| Formula | Symmetry | Functional | Result |
|---|---|---|---|
| Ba2Cu2In | Immm, orthorhombic | DFT (PBEsol) | mean density of states in a window of roughly ±0.2 eV centred on EF 0.658 states/eV per atom; Hill shear modulus 15.75 GPa; VRH Young's modulus 41.39 GPa; direction-averaged ωp 3.599 eV; ρ × λ (directional average) 18.11 10⁻¹⁶ Ω m²; polycrystalline Poisson's ratio ν (Hill average) 0.314 |
| Na2SrSnCl6 | R3, rhombohedral | DFT (PBEsol) | effective mass of electrons 1.36 mₑ |
| ZrGaSi2 | I4/mmm, tetragonal | DFT (PBEsol) | incompressibility 119 GPa |
| NaCuSe | Cmcm, orthorhombic | r2SCAN meta-GGA | distance from selenium to the furthest atom in its first coordination sphere 2.269 Å |